Computed values

Compound, Symmetry, Theory, 450 nm reflectance [%], 550 nm reflectance [%], 633 nm reflectance [%], 650 nm reflectance [%]
Al4La, "Imma, #74", r²SCAN, 70, 69, 68, 68
NbTi3, "P6_3/mmc, #194", r²SCAN, 57, 63, 61, 60
MgNi4Sn, F-43m, r²SCAN, 49, 53, 63, 64
Sn4IrRh3La2, "P-4m2, #115", r²SCAN, 44, 48, 47, 47
In3RhMgBa, "Pmma, #51", r²SCAN, 52, 54, 58, 57
LaPdZn2, Cmcm, r²SCAN, 54, 59, 56, 55
NiAs-type SnIr, "P6_3/mmc, #194", r²SCAN, 50, 54, 58, 59
InZnMg2Ba, "I4mm, #107", r²SCAN, 56, 61, 62, 62
Ga9MgSc2, "P4/mmm, #123", r²SCAN, 76, 76, 75, 75
Nb3Rh4In, Pmma, r²SCAN, 56, 56, 60, 60
ThSi2-type ErSi2, -, r²SCAN, 58, 61, 63, 64
CuNi2Sc2, "Immm, #71", r²SCAN, 55, 55, 52, 52